Calculated properties

Crystal, Space group, System, Functional, Smallest eigenvalue of the on-site force-constant matrix of C [eV/Å²], on-site force constant of C along the intermediate principal axis [eV/Å²], Largest eigenvalue of the on-site force-constant matrix of C [eV/Å²]
α-Al2O3, R-3c, "C_O, neutral, 2 unpaired electrons", r2SCAN, 7.0, 16.6, 30.6